Simulation summary

| Formula | Theory | Remark | Segregation energy from its most stable site in bulk Cu (negative if bound) [eV] |
|---|---|---|---|
| grain-boundary diffusion of Al in the fcc Cu Σ5 (001) twist boundary | r2SCAN | this method missed its lab check; may depend on the cell's width | -0.09 |